First-principles data

According to r2SCAN, an isolated [10-10] nanowire with a diameter of 0.82 nm, made of NbSi2 (niobium disilicide) (No. 180) (30 atoms/cell, cell formula Nb10Si20) (remark: magnetic here, unlike the bulk, perhaps spuriously) has an average bond length change upon relaxation from the ideal cut of -1.8 % and a largest center-to-center distance between atoms across the nanowire of 7.0 angstrom.
At the r2SCAN level, a free-standing 0.97 nm diameter [0001] nanowire of Pt2Al3 (P-3m1) (24 atoms per repeat, as Al14Pt10) shows an average bond length change upon relaxation from the ideal cut of -1.5 % and a largest center-to-center distance between atoms across the nanowire of 8.5 angstrom.